First-principles data

At the r2SCAN level, the Pd-Pt-Sn compound Pd2PtSn in #123 shows a field gradient Vzz (Pd) of -7.98 ×10²¹ V/m², a field gradient's asymmetry (Pd) of 0.02, a quadrupole coupling size (Pd) of 127 MHz, a highest NQR line (Pd) of 38.2 MHz, a field gradient Vzz (Sn) of 0.66 ×10²¹ V/m² and a field gradient's asymmetry (Sn) of 0.00.
According to r2SCAN, YAuSnS3 (yttrium gold tin sulfide) in #62 has a field gradient Vzz (Y) of 5.73 ×10²¹ V/m², a field gradient's asymmetry (Y) of 0.16, a field gradient Vzz (Sn) of 12.7 ×10²¹ V/m² and a field gradient's asymmetry (Sn) of 0.53.
At the r2SCAN level, Rb2ScF5 (rubidium scandium fluoride) in #12 shows a field gradient Vzz (Sc) of -1.63 ×10²¹ V/m², a field gradient's asymmetry (Sc) of 0.73, a quadrupole coupling size (Sc) of 8.69 MHz and a highest NQR line (Sc) of 1.76 MHz.
According to r2SCAN+U, Mg2FeSbO6 in P21/m has a field gradient Vzz (Fe) of -4.21 ×10²¹ V/m², a field gradient's asymmetry (Fe) of 0.54, a field gradient Vzz (Sb) of 16.5 ×10²¹ V/m², a field gradient's asymmetry (Sb) of 0.25, a quadrupole coupling size (Sb) of 216 MHz and a highest NQR line (Sb) of 64.1 MHz.
At the r2SCAN+rVV10 level, AgPbBiSe3 (silver lead bismuth selenide) in #11 shows a field gradient Vzz (Ag) of -1.54 ×10²¹ V/m², a field gradient's asymmetry (Ag) of 0.32, a field gradient Vzz (Pb) of 14.0 ×10²¹ V/m², a field gradient's asymmetry (Pb) of 0.27, a field gradient Vzz (Bi) of -3.77 ×10²¹ V/m² and a field gradient's asymmetry (Bi) of 0.43.
At the r2SCAN+U level, La2CuPtO6 (lanthanum copper platinum oxide) in #14 shows a field gradient Vzz (La) of -11.0 ×10²¹ V/m², a field gradient's asymmetry (La) of 0.72, a quadrupole coupling size (La) of 54.6 MHz, a highest NQR line (La) of 11.1 MHz, a field gradient Vzz (Cu) of 21.3 ×10²¹ V/m² and a field gradient's asymmetry (Cu) of 0.03.
According to r2SCAN+rVV10, AgIBr in #2 has a field gradient Vzz (Br) of -14.6 ×10²¹ V/m², a field gradient's asymmetry (Br) of 0.82, a quadrupole coupling size (Br) of 109 MHz and a highest NQR line (Br) of 60.5 MHz.
According to r2SCAN+rVV10, SnIr2S5 in P2/m has a field gradient Vzz (Sn) of -19.3 ×10²¹ V/m² and a field gradient's asymmetry (Sn) of 0.63.
According to r2SCAN, BaZn6Al2 in P4/mmm has a field gradient Vzz (Ba) of 1.28 ×10²¹ V/m², a field gradient's asymmetry (Ba) of 0.00, a quadrupole coupling size (Ba) of 7.32 MHz, a highest NQR line (Ba) of 3.66 MHz, a field gradient Vzz (Al) of 0.14 ×10²¹ V/m² and a field gradient's asymmetry (Al) of 0.00.
According to r2SCAN+U, Ag3CoPd3O8 (silver cobalt palladium oxide) in #12 has a field gradient Vzz (Co) of -0.51 ×10²¹ V/m², a field gradient's asymmetry (Co) of 0.18, a quadrupole coupling size (Co) of 5.23 MHz and a highest NQR line (Co) of 1.12 MHz.
At the r2SCAN level, MoNi2Rh in Pmmn shows a field gradient Vzz (Mo) of 2.42 ×10²¹ V/m², a field gradient's asymmetry (Mo) of 0.88, a quadrupole coupling size (Mo) of 1.29 MHz, a highest NQR line (Mo) of 0.347 MHz, a field gradient Vzz (Ni) of 1.33 ×10²¹ V/m² and a field gradient's asymmetry (Ni) of 0.51.
According to r2SCAN+rVV10, LiSn2Br6 (lithium tin bromide) in #58 has a field gradient Vzz (Li) of -0.02 ×10²¹ V/m², a field gradient Vzz (Sn) of -2.01 ×10²¹ V/m² and a field gradient's asymmetry (Sn) of 0.88.
At the r2SCAN level, Mg3ZnO4 in R-3m shows a field gradient Vzz (Zn) of -0.54 ×10²¹ V/m², a field gradient's asymmetry (Zn) of 0.00, a quadrupole coupling size (Zn) of 1.59 MHz and a highest NQR line (Zn) of 0.478 MHz.
According to r2SCAN, the Ca-Pd-In compound CaPd5In2 in #139 has a field gradient Vzz (Ca) of -0.23 ×10²¹ V/m², a field gradient's asymmetry (Ca) of 0.00, a quadrupole coupling size (Ca) of 0.224 MHz, a highest NQR line (Ca) of 0.048 MHz, a field gradient Vzz (In) of -5.74 ×10²¹ V/m² and a field gradient's asymmetry (In) of 0.00.
At the r2SCAN+rVV10 level, C16H13ClO3 in #2 shows a field gradient Vzz (Cl) of 34.7 ×10²¹ V/m², a field gradient's asymmetry (Cl) of 0.13, a quadrupole coupling size (Cl) of 68.5 MHz and a highest NQR line (Cl) of 34.4 MHz.
According to r2SCAN, Zr3S (zirconium sulfide) in #63 has a field gradient Vzz (S) of 1.98 ×10²¹ V/m², a field gradient's asymmetry (S) of 0.36, a quadrupole coupling size (S) of 3.32 MHz and a highest NQR line (S) of 1.70 MHz.
According to r2SCAN, the Mg-Ag-In compound Mg3Ag3In2 in #59 has a field gradient Vzz (In) of -3.26 ×10²¹ V/m², a field gradient's asymmetry (In) of 0.60, a quadrupole coupling size (In) of 60.8 MHz and a highest NQR line (In) of 9.84 MHz.
According to r2SCAN, Ba4Hf3TiO12 (barium hafnium titanium oxide) in #38 has a field gradient Vzz (Ti) of -5.03 ×10²¹ V/m², a field gradient's asymmetry (Ti) of 0.57, a quadrupole coupling size (Ti) of 30.1 MHz and a highest NQR line (Ti) of 6.23 MHz.
At the r2SCAN+rVV10 level, AgGaSnS4 (silver gallium tin sulfide) in #82 shows a field gradient Vzz (Sn) of -1.84 ×10²¹ V/m², a field gradient's asymmetry (Sn) of 0.00, a field gradient Vzz (S) of -11.5 ×10²¹ V/m², a field gradient's asymmetry (S) of 0.94, a quadrupole coupling size (S) of 19.3 MHz and a highest NQR line (S) of 11.0 MHz.
At the r2SCAN level, Ir2Ba2Si2B in #12 shows a field gradient Vzz (B) of -2.80 ×10²¹ V/m², a field gradient's asymmetry (B) of 0.10, a quadrupole coupling size (B) of 2.75 MHz and a highest NQR line (B) of 1.38 MHz.
According to r2SCAN, MgPd7Si2 (magnesium palladium silicide) in #139 has a field gradient Vzz (Mg) of 0.00 ×10²¹ V/m², a field gradient Vzz (Si) of 0.21 ×10²¹ V/m² and a field gradient's asymmetry (Si) of 0.00.
According to r2SCAN+rVV10, BaPd2SnSe4 (barium palladium tin selenide) in #121 has a field gradient Vzz (Ba) of -3.13 ×10²¹ V/m², a field gradient's asymmetry (Ba) of 0.00, a quadrupole coupling size (Ba) of 17.9 MHz, a highest NQR line (Ba) of 8.93 MHz, a field gradient Vzz (Sn) of -2.29 ×10²¹ V/m² and a field gradient's asymmetry (Sn) of 0.00.
At the r2SCAN level, corundum-type In2S3 shows a field gradient Vzz (In) of 2.76 ×10²¹ V/m², a field gradient's asymmetry (In) of 0.00, a quadrupole coupling size (In) of 51.5 MHz, a highest NQR line (In) of 8.59 MHz, a field gradient Vzz (S) of -5.46 ×10²¹ V/m² and a field gradient's asymmetry (S) of 0.67.
According to r2SCAN+rVV10, Ba3Pd2P2 in Immm has a field gradient Vzz (P) of -3.52 ×10²¹ V/m² and a field gradient's asymmetry (P) of 0.85.